DFT results

hydroxylated (101) face of α-cristobalite SiO₂ with 4.9 OH nm⁻² present as single silanols, loss peak (mostly the O-H stretch of weakly hydrogen-bonded OH bonded to Si) in the infrared difference spectrum (after less before, reacting groups only, field normal to the surface, 20 cm-1 line width) of the step O-H* + Hf(OMe)4 → O-Hf(OMe)3* + MeOH, 1.6 nm² cell | r2SCAN+rVV10 (remark: such values missed their lab check in r2SCAN+rVV10; the product may have lower forms) | ω_harm 3697 cm-1
Si-I, H in an interstitial position, charge -1, C3v symmetry, local vibrational mode: the highest of 2, mainly a stretch of Si-H | r²SCAN (remark: may depend on the cell's size and k-points; rough, as the stretch pulls hard on its neighbours) | harmonic vibrational wavenumber 1109 cm-1 | harmonic wavenumber with deuterium substituted for the hydrogen atom of the defect 794 cm-1
hydroxylated α-Al2O3(0001), with 15.3 bridging OH per nm², band of the Al-O stretch of OH bonded to two Al (mixed with the bend of OH bonded to two Al; motion of the slab's own bonds; 5 modes per cell) at the reacting site before the step O-H* + O-HfCl3* → (O)2HfCl2* + HCl (earlier: HfCl4 binds at O-H and loses Cl as HCl), 1.4 nm² cell | rev-vdW-DF2 (remark: such values missed their lab check in r2SCAN+rVV10; less sure, as it couples to atoms that were held) | harmonic freq. (intensity-weighted avg.) 682 cm-1
hydroxylated monoclinic HfO2(001), with 7.6 bridging OH per nm², band of the bend of OH bonded to two Hf (the 2nd highest in wavenumber of 3 such; one mode per cell) at the reacting site before the step O-H* + SiMe3(NMe2) → O-SiMe3* + HNMe2, 1.1 nm² cell | r2SCAN+rVV10 (remark: such values missed their lab check in r2SCAN+rVV10) | ω_harm 716 cm-1 | harmonic wavenumber with deuterium substituted for hydrogen 550 cm-1
wurtzite GaN, H in an interstitial position complexed with Ga-site Li, charge -1, C3v symmetry, local vibrational mode: the highest of 6, mainly a stretch of N-H | r²SCAN | harmonic vibrational wavenumber 3562 cm-1 | harmonic wavenumber with deuterium substituted for the hydrogen atom of the defect 2595 cm-1 | mode wavenumber in the harmonic approximation (one N 1.01 Å from the defect's H labelled as ¹⁵N rather than ¹⁴N) 3555 cm-1
beta-Si3N4 in P63/m, Si on N's site next to interstitial H, charge 0, C1 but nearly Cs symmetry, local vibrational mode: the 2nd highest of 2, a bend or wag of H across its bond to Si, in a phonon gap | HSE06 at r2SCAN's lattice (remark: its lab check passed, but had no case like this) | harmonic vibrational wavenumber 801 cm-1
4H-SiC in P63mc, vacancy of Si next to interstitial H, 4H polytype, charge -1, C3v symmetry, local vibrational mode: the 2nd highest of 3, a bend or wag of H across its bond to C, 2-fold degenerate | HSE06 at r2SCAN's lattice (remark: the ground state's spin is unsure) | harmonic vibrational wavenumber 1041 cm-1
gaseous N2O, name: nitrous oxide | ωB97X-D3(BJ) | harmonic vibrational wavenumber (mode 1 of 4, in increasing order) 636 cm-1 | harmonic vibrational wavenumber (mode 2 of 4, in increasing order) 636 cm-1 | harmonic vibrational wavenumber (mode 3 of 4, in increasing order) 1363 cm-1 | harmonic vibrational wavenumber (mode 4 of 4, in increasing order) 2406 cm-1
otherwise H-terminated Ge(110), band of the Si-Si stretch of SiH3 bonded to Si (mixed with the Ge-Si stretch of SiH2 bonded to Ge and Si; one mode per cell) at the reacting site after the step Si2H6(g) → Si2H5* + H* (at two bonded surface atoms (bare Ge and bare Ge)), 1.4 nm² cell | PBEsol (remark: the product may have lower forms) | ω_harm 434 cm-1
gaseous InO2⁻, singlet, anion of: indium dioxide | ωB97X-D3(BJ) | harmonic vibrational wavenumber (mode 1 of 4, in increasing order) 181 cm-1 | harmonic vibrational wavenumber (mode 2 of 4, in increasing order) 183 cm-1 | harmonic vibrational wavenumber (mode 3 of 4, in increasing order) 714 cm-1 | harmonic vibrational wavenumber (mode 4 of 4, in increasing order) 806 cm-1
HfZrO4 in Pc, interstitial H next to interstitial O, polar orthorhombic phase, Hf and Zr in alternate (001) planes, charge -1, at a 3-fold site of O, C1 symmetry, local vibrational mode: the highest of 3 found about its light atoms, mainly a stretch of O-H | r²SCAN (remark: further local modes may be missing; rough, as the stretch pulls hard on its neighbours) | harmonic vibrational wavenumber 3271 cm-1 | harmonic wavenumber with deuterium substituted for the hydrogen atom of the defect 2380 cm-1 | ω_harm (¹⁶O→¹⁸O at defect O) 3261 cm-1